First-principles data

MnRh2Lu (Fm-3m) by PBE → mean density of states in a window of roughly ±0.2 eV centred on EF 0.469 states/eV per atom, average electron speed at the Fermi level 3.321 10⁵ m/s, electron spin polarization in an energy window around EF 39.24 %, maximum spin magnetic moment on a single atom 3.771 μ_B
trigonal PbSiGe2 (P3m1, no. 156), -1.5% uniaxial deformation along [0001] by PBE → mean density of states in a window of roughly ±0.2 eV centred on EF 0.139 states/eV per atom, energy relative to the unstrained structure 1.907 meV atom⁻¹, axial stress under uniaxial loading (tensile positive) -1.400 GPa
tetragonal NbW3 (P4/mmm, no. 123), applied [100]–[001] shear of +3% by PBE → mean density of states in a window of roughly ±0.2 eV centred on EF 0.385 states/eV per atom, average electron speed at the Fermi level 7.978 10⁵ m/s
orthorhombic Cu2TeBr2 (Pmmm, no. 47) by PBEsol+D3 → mean density of states in a window of roughly ±0.2 eV centred on EF 0.749 states/eV per atom